DFT results

With DD-RSH-CAM, we obtain for Zr on Ge's site in GeSi3 [P-4m2] (an ordered alloy) a shortest Zr–Si bond length, q = 0 of 2.53 Å and a zirconium displacement from the lattice site in the 0 charge state of 0.93 Å.
Calculations on the transition state of the gas-phase protolysis WH2Cp2 + CH3OH → WH(CH3O)Cp2 + H2 (singlet PES) with ωB97X-D3(BJ) yield a distance between the W and H atoms of the bond being broken of 2.39 Å, a Mayer bond order of the breaking W–H bond of 0.38, a distance between the H and O atoms of the bond being broken of 1.22 Å, a Mayer bond order of the breaking H–O bond of 0.38, a forming W–O bond length of 2.58 Å and a MBO of the forming W–O bond of 0.32.
Calculations on AlCl3 on clean α-Al2O3(1-102) (non-dissociative adsorption, θ = 0.82 nm⁻²) with RPBE-D3//r²SCAN+rVV10 (remark: not checked against measurements; counts from the monomer, though the vapour can be largely dimers) yield a binding energy to the surface (negative if bound) of -3.02 eV.
Calculations on an O atom (bonded to 3 In; 2.57 Å from the defect) at an O vacancy (charge +2; the missing O was bonded to 4 In; nearest metals In at 2.1 Å, In at 2.2 Å, In at 2.3 Å, In at 2.7 Å and In at 3.5 Å) in a-In2O3 with r²SCAN (remark: such values missed their lab check; a learned potential made the glass; the structure isn't a minimum in HSE06; includes a lasting rearrangement of the glass) yield a ¹⁷O C_Q of 6.12 MHz and an electric field gradient asymmetry parameter of 0.24.
With HSE06, we obtain for Al2O3/GaN(0001) interface with a nearby nitrogen vacancy (1.5 Å into the GaN from interface 1, the Ga face, (0001), of GaN against Al2O3, total charge +1, reaction: the N vacancy + H2 → 2 H on its cations) (remark: one path at one site in one model; not checked against measurements) an activation energy of the forward reaction of 0.86 eV, a reverse activation energy of 1.81 eV and an energy difference between final and initial states, E_f − Ei of -0.95 eV.
Calculations on the gas-phase electron–TaF4(NCO) collision process yielding the TaF3(NCO)⁺ fragment ion, a neutral F atom and 2 free electrons with ωB97M-V//ωB97X-D3(BJ) (remark: not checked against measurements) yield a 0 K thermochemical limit for the reaction of 13.10 eV.
With PBEsol, we obtain for a rutile TiO2 supercell (8 formula units) with 1 Lu and 1 Ta substituting for Ti atoms (T = 0 K, single domain, strain fixed at the zero-stress geometry, most favorable configuration found, SG Cm, ideal rutile cell axes, a ≤ b) (remark: the same calculation in r2SCAN+rVV10 missed its lab check; the cell is polar, so this may be a frozen ferroelectric's response; its symmetry isn't settled; undoped rutile TiO2 comes out much too soft) an εr along b between E = −1 and +1 MV/cm of 147, a polarization change ΔP along b under a field of 1 MV/cm applied in the stiffer sense of 12.73 μC/cm², a stored energy density ∫E dP from 0 to 1 MV/cm along b, on the stiffer side of the P–E curve of 4.85 J/cm³, an induced polarization along b at 1 MV/cm for the field polarity with the larger response of 13.07 μC/cm² and a stored energy density at 1 MV/cm along the b axis for the softer field polarity of 5.41 J/cm³.
With rev-vdW-DF2//r²SCAN+rVV10, we obtain for trisilylamine adsorbed on amorphous InGaZnO4 with 6.9 OH per nm² (coverage 0.86 per nm², reacted: split into Si3NH8 (on O) and H (on Ga), 1 Si-H bond opened) (remark: not checked against measurements; one small patch, and a learned potential made the glass; the surface is metastable, as it has a lower form; other products may be lower) an energy of reactive adsorption from the gas phase, negative for exothermic adsorption of -1.78 eV.
Calculations on the gas-phase dissociation Cu(nacnac)(CO)⁺ → Cu(CO)⁺ + nacnac (nacnac: N,N'-dimethyl-2,4-pentanediiminato) with ωB97M-V//ωB97X-D3(BJ) (remark: not checked against measurements) yield a dissociation energy (T = 0 K) of 4.24 eV.
Calculations on the gas-phase dissociative electron attachment e⁻ + AlEtCl2 → AlEtCl⁻ + Cl with PBE0-D3(BJ)//ωB97X-D3(BJ) (remark: not checked against measurements) yield a 0 K thermochemical limit for the reaction of 3.53 eV.
Calculations on ZrO2 in the polar orthorhombic Pca2_1 structure with Al replacing 6.25% and Ce replacing 3.12% of the cations, charge-balanced by vacancies on 1.56% of the O sites (zero stress, one Zr29Al2CeO63 SQS supercell, coherent switching, oxygen moving across the cation planes, Pbcm pathway) with r²SCAN+rVV10 (remark: not checked against measurements) yield a polarization reversal barrier of 134.0 meV per formula unit, a relative energy of the reversed state (initial state = 0, dopants not redistributed) of 24.5 meV per formula unit and a Ps along c (ΔP/2) of 77.7 μC/cm².
With r²SCAN, we obtain for an O atom (bonded to 1 In, 1 Ga and 1 Zn; 3.50 Å from the defect) at interstitial H (charge -1; as a hydroxyl; nearest metals Zn at 2.5 Å, In at 2.7 Å, Ga at 2.8 Å, In at 2.8 Å and In at 3.0 Å) in amorphous oxide with a metal composition of In:Ga:Zn = 1:3:2 (remark: not checked against measurements; a learned potential made the glass; metals trap two of the electrons, and in HSE06 such forms are almost never as stable as charge +1; includes a lasting rearrangement of the glass; without the cell's charged background, about 0.2 eV higher per unit of positive charge; with the core hole its sign may differ) an O 1s XPS binding energy shift (initial-state approximation) referenced to the mean of all O sites in the defect-free film of 0.26 eV and an O 1s binding energy shift without final-state effects, relative to the same atom in the absence of the defect of 0.13 eV.
With ωB97M-V//r²SCAN+rVV10, we obtain for TMA on Si(111) whose top Si atoms each carry one F (non-dissociative adsorption, θ = 0.87 nm⁻²) (remark: not checked against measurements; an idealized termination) an E_ads (vs. ½ Al2Me6) of 0.09 eV.
With r²SCAN+rVV10, we obtain for perovskite CaTiO3:Zr (3 Zr_Ti per 8 f.u.) (single SQS, zero stress, space group P1, pseudocubic axes with a ≤ b ≤ c) (remark: this method missed its lab check; the cell is polar, so this may be a frozen ferroelectric's response) a wavenumber of the soft transverse optical phonon polarised along a of 84 1/cm, a b-axis soft-mode frequency of 95 1/cm, a soft-mode frequency ωs in the c direction of 216 1/cm, a Δε_soft/ε_ion along a of 0.13, a ratio of the soft-mode dielectric strength to the ionic permittivity along b of 0.40 and a proportion of the ionic dielectric response along c arising from the soft phonon of 0.12.
With a mean-field microkinetic model on optB88-vdW//rev-vdW-DF2 (worse than guessing on published processes), we obtain for thermal ALD of TiSi2 on Si-terminated C54-TiSi2(111) from Ti(C6H6)2, then SiH2Cl2 (doses: 10 Pa for 2 s then 100 Pa for 10 s, with 5 s purges) (remark: this model missed its lab check; the model has no sink for the precursor's carbon, so any that stays limits growth; saturation is unsure, as dense layers rebuild the surface; no growth of TiSi2, with solid SiC favoured; that may be false, as this functional puts deposition too far uphill) a net areal density of Si atoms added per cycle at 200 °C of 0.00 atoms/nm², a net areal density of Ti atoms added per cycle at 200 °C of 0.00 atoms/nm², a net areal density of Si atoms added per cycle at 300 °C of 0.00 atoms/nm², a net areal density of Ti atoms added per cycle at 300 °C of 0.00 atoms/nm², a net areal density of Si atoms added per cycle at 400 °C of 0.00 atoms/nm² and a net areal density of Ti atoms added per cycle at 400 °C of 0.00 atoms/nm².
Calculations on gaseous Sb(SiMe3)2 (name: bis(trimethylsilyl)antimony) with ωB97M-V without VV10//ωB97X-D3(BJ) yield a magnitude of the dipole moment of 1.47 D.